Simulation summary

[PBEsol] C54-TiSi2, +2% biaxial strain in the (001) plane, other dimensions held: phonon-limited resistivity at 300 K = 12.8 μΩ cm; vs measured: unstrained TiSi2 (Fddd): resistivity 16.9 μΩ cm (293 K)